Computed values

transition-state theory on RPBE//r2SCAN+rVV10 gives the reaction H* + H* → H2(g) (recombinative desorption) at the two atoms of one dimer (Si-H and Si-H) on otherwise clean Si(001) surface in its 2×1 reconstruction under +1.5% in-plane strain (slab model with a 2.44 nm² lateral cell) (remark: r2SCAN+rVV10 missed its lab check on barriers) a log10(k/s⁻¹) at 400 °C of -3.3, a log10(k/s⁻¹) at 600 °C of 0.5, a log10(k/s⁻¹) at 800 °C of 3.0 and a log10(k/s⁻¹) at 1000 °C of 4.6.
r²SCAN predicts that an O atom (bonded to 1 In and 3 Zn at 1.92 to 2.11 Å) in a-InZnO (In:Zn = 1:5) (quenched, defect-free, sample ID 1) (remark: such values missed their lab check; a learned potential made the glass) has an oxygen-17 quadrupolar coupling C_Q of -1.95 MHz and a ηQ of 0.74.
r2SCAN+rVV10 gives Re on Al(111) in pseudomorphic registry (3 atomic layers thick) an electronic work function (EWF) of 4.88 eV, a d_min between first-ML atoms and substrate Al of 2.68 angstrom, a size of the outermost atomic layer's Hirshfeld spin moment, per atom of 0.00 Bohr magnetons and a surface-layer d-band centre with respect to the Fermi level of -0.51 eV.
HSE06-D3(BJ)//r2SCAN+rVV10 predicts that the reaction SiH2Cl* → SiH2* + Cl* (decomposition of an adsorbed fragment; the group's Cl moves to a surface Ge atom that is three or more bonds from its site, and its Si atom bonds to a surface Ge atom that is two bonds from its site) at the two atoms of one dimer (Ge-SiH2Cl and Ge-Cl) on otherwise clean Ge(001)-2×1 (2.56 nm² cell) (remark: not checked against measurements; a state with two lone dangling bonds may have a lower, spin-polarized form; other bonds change too) has an energy of reaction of 0.61 eV.
B2GP-PLYP-D3(BJ)//ωB97X-D3(BJ) predicts that the splitting of a free GeCl₂(OH) molecule into neutral GeCl(OH) and Cl fragments (remark: not checked against measurements) has a bond dissociation energy at 0 K of 1.79 eV.
rev-vdW-DF2 on r2SCAN+rVV10 geometries predicts that one N2 molecule in vitreous Si₂N₂O (bottleneck in one glass model, ring made of 5 Si, 4 N and 1 O atoms, centred 1.87 Å from the nearest unperturbed host atom, closest guest–host contact N–O at 2.18 Å) (remark: not checked against measurements; a learned potential made the glass; for the intact gas, which may also react with the glass) has a percolation barrier for permeation through the glass, measured from the free gas of 4.73 eV and a diffusion barrier (highest point on the lowest-barrier path through the glass, relative to the lowest-energy site) of 4.46 eV.
r2SCAN+rVV10 gives the band of the bend of OH bonded to two Hf (the highest in wavenumber of 5 such; 2 modes per cell) at the reacting site after the step (O)2HfCl2* + H2O → (O)2HfCl(OH)* + HCl (earlier: HfCl4 binds at O-H and loses Cl as HCl, then the grafted group loses Cl as HCl to another O-H) on hydroxylated monoclinic HfO2(-111), with 2.3 terminal OH and 2.3 bridging OH per nm² (1.3 nm² cell) (remark: such values missed their lab check in r2SCAN+rVV10; the product may have lower forms) a harmonic vibrational frequency (intensity-weighted average) of 1076 cm-1 and a harmonic freq. (deuterated, H → D) of 780 cm-1.
harmonic transition-state theory on rev-vdW-DF2 predicts that the reaction Rh(acac)(cod)* → Rh(cyclo[CH2CH2CHCHCH2CHCHCH])(acac)* + H* on Rh(111) precovered with 10.2 Si per nm² (1.57 nm² cell, acac: acetylacetonate, cod: 1,5-cyclooctadiene) (remark: this method missed its lab check on clean surfaces' barriers; a bond is so stretched that an adsorbate may be little more than its pieces; an adsorbed state may be short-lived; the barrier may be far too high, as the path may not begin at the reactant's lowest pose; the surface itself rearranges; only an estimate, as no saddle converged; may be too fast, as any rise to the separated fragments isn't counted) has a log10 of the forward rate coefficient in s⁻¹ at 200 °C of 0.6, a log10 of the forward rate coefficient in s⁻¹ at 300 °C of 2.8 and a log10 of the forward rate coefficient in s⁻¹ at 400 °C of 4.3.
r²SCAN predicts that Mn interstitial migration in Ti (P6₃/mmc) has a μ(Mn) at the transition state of 0.0 Bohr magnetons, a relaxation volume at the saddle point of 12.7 Å3 and a d_min(Mn-Ti) at the TS of 2.08 angstrom.
DD-PBE0 on HSE06 geometries gives N at an interstitial site (Nᵢ) in α-Al₂O₃ (charge 0, spin 1/2, about C1 symmetry, nucleus: Al with 6 O at 1.72 to 1.98 Å, 2.51 Å from the atom with the most spin) (remark: the isotropic part lacks core polarization) an isotropic component of the aluminum-27 hyperfine interaction of 12.3 MHz and a ²⁷Al dipolar hyperfine coupling b (A∥ = a_iso + 2b) of 3.11 MHz.
r²SCAN predicts that non-defect O atom near the interface of a-InGaZnO₄ with an a-HfO₂ overlayer (6.4 Å into the amorphous InGaZnO4 from interface 1, total charge +1, reaction: O-H → H on another O, sought towards the channel's middle) (remark: one path at one site in one model; not checked against measurements) has a reverse energy barrier of 0.35 eV.
optB88-vdW//rev-vdW-DF2 gives CH₃CH(CH₂)OH on the (110) surface of molybdenum (remark: the same calculation in rev-vdW-DF2 missed its lab check) a ΔEf (vs. CH₄(g), H₂O(g), H₂(g)) of 1.27 eV.
scalar-relativistic CCSD(T) gives an isolated Ni⁰–La⁰ atom pair (state: lowest found, energy reference: free atoms) (remark: not checked against measurements) an interaction energy ΔE_int at 0.45 Å of 3119.9 eV, an interaction energy ΔE_int at 0.5 Å of 2223.7 eV, an interaction energy ΔE_int at 0.6 Å of 1217.8 eV, an interaction energy ΔE_int at 0.7 Å of 706.9 eV, an interaction energy ΔE_int at 0.8 Å of 414.7 eV and an interaction energy ΔE_int at 0.9 Å of 242.3 eV.
r²SCAN gives a Ga atom (neighbours O at 1.75, 1.83 and 1.83 Å; nearest metal Zn at 2.66 Å; 2.08 Å from the defect) at an O vacancy holding one H (charge 0; as H on metal; the missing O was bonded to 2 Ga and 2 Zn; nearest metals Zn at 1.9 Å, Ga at 2.1 Å, Ga at 2.1 Å, Zn at 2.3 Å and Zn at 3.2 Å) in amorphous Ga-Zn oxide (Ga:Zn = 1:1) (remark: not checked against measurements; a learned potential made the glass; this method's Ga and In couplings were 30 to 70% too small in two measured radicals; the isotropic part lacks core polarization; this form is never the stable one in HSE06) an A_iso(⁶⁹Ga) of 388 MHz, a principal ⁶⁹Ga hyperfine coupling constant of smallest magnitude of 334 MHz, an intermediate-magnitude principal value of the ⁶⁹Ga hyperfine tensor of 336 MHz and a largest-magnitude ⁶⁹Ga A-tensor principal component of 493 MHz.
r²SCAN predicts that La_Zr in TiN(111)/o-Hf₀.₅Zr₀.₅O₂/TiN(111) (O excess of 5.6 nm⁻²) (in orthorhombic Hf₀.₅Zr₀.₅O₂, 5.2 Å from the outermost electrode plane at interface 1, site coordinated by 7 O, areal density 6.3×10¹³ cm⁻²) (remark: one site in one model; not checked against measurements) has an E_form at the electrode EF vs. dhcp La and hcp Zr of -0.56 eV.
r2SCAN with HSE06 band edges predicts that Ta at an interstitial site (Taᵢ) in cubic Dy₂O₃ (μi = μi(pure element) for every species) (remark: a lower state may be missing; an unsure finite-size correction; the guest's 4f shell is frozen; not checked against measurements) has a formation energy for EF in the middle of the band gap of 2.27 eV and a most stable charge state with the Fermi level at midgap of 5 e.
ωB97M-V/SMD//B3LYP-D4 gives the second transition state in the aqueous cleavage of the Si-Si bond of SiH2(OH)-SiH(SiH3)2 (a cluster model of silicon) by F⁻ (3 further explicit waters, etchant at 1 mol/L, associative path; at this point: Si-Si breaks) a Si-Si Wiberg bond order (bond to the leaving group) of 0.25, a partial charge on the central Si from IAO population analysis of 1.36 e and an IAO charge on the leaving Si of -0.40 e.
binary-encounter-Bethe (BEB) theory on Hartree-Fock orbitals with an ωB97M-V threshold predicts that gaseous SbCl (name: antimony monochloride) (remark: not checked against measurements) has a total electron ionization (EI) cross-section maximum of 8.24 Å² and an electron energy at the peak of the ionisation cross section of 56 eV.
r2SCAN+rVV10 predicts that Zr single atom on suspended monolayer h-BN with a single V_N defect (adsorption geometry, approach from the underside) (remark: this method missed its lab check) has a vertical displacement from the sheet midplane, upward positive of -1.98 angstrom.
rev-vdW-DF2 gives the reaction AlH(CH3)2* + IrF6* → AlH(CH3)2F* + IrF5* on Al/Ir-terminated IrAl(110) (remark: the barrier may be far too high, as the path may not begin at the reactant's lowest pose; the saddle is mainly another motion than the bond's breaking; further bonds break past the saddle) a r(Ir···F) of the scissile bond in the transition structure of 1.93 angstrom, a forming Al-F bond distance at the TS of 3.19 angstrom, a TS imaginary mode frequency with a frozen slab (absolute value) of 681 cm-1, a q_Bader(ads) at the TS of -1.79 e and a ZPVE correction to the forward barrier height of -0.01 eV.
PBEsol gives randomly located oxygen interstitial defects (O_i) in Si2 W1 (I4/mmm) (c = 5.8/100 per lattice site) an electronic density of states at the Fermi energy, N(EF) of 0.12 states/(eV atom).
harmonic transition-state theory on optB88-vdW//rev-vdW-DF2 gives AlH₂Cl* dissociation to AlHCl* + H* at the (111) surface of iridium (remark: the same calculation in rev-vdW-DF2 missed its lab check on barriers; a bond is so stretched that an adsorbate may be little more than its pieces) a log10 of the forward rate coefficient in s⁻¹ at 200 °C of 12.0, a log10 of the forward rate coefficient in s⁻¹ at 300 °C of 12.2, a log10 of the forward rate coefficient in s⁻¹ at 400 °C of 12.4 and a base-10 logarithm of the per-site reverse rate constant in s⁻¹ at 300 °C and unit coverages of 12.3.
rev-vdW-DF2 gives CH₃N(CH)CHCN(CH₂)CH₃ on the (0001) surface of cobalt a total net Bader charge summed over the adsorbate atoms of -1.05 e, an adsorbate-induced work function change, one adsorbate per 0.85 nm² of -1.80 eV and a largest harmonic frequency of the adsorbed species of 3032 cm-1.
r2SCAN+rVV10 predicts that Hf₀.₅Zr₀.₅O₂ (polar orthorhombic Pca2₁) doped with Zn on 3.12% of the cation sublattice and charge-balanced by vacancies on 1.56% of O sites ((001) film, -2% biaxial strain, Zr₁₆Hf₁₅ZnO₆₃ SQS cell, single domain, axis 1 = long axis, axis 3 ∥ P (fluorite reference)) (remark: not checked against measurements) has a stiffness tensor element c44 of 88 GPa, a stiffness tensor element c55 of 94 GPa and a stiffness tensor element c66 of 138 GPa.